First-principles data

According to r²SCAN+rVV10, HfWSe<sub>4</sub> (space group P2/m, monoclinic) (under biaxial strain of +1.5% in the (001) plane) has a cell volume per atom of 22.9 Å³/atom.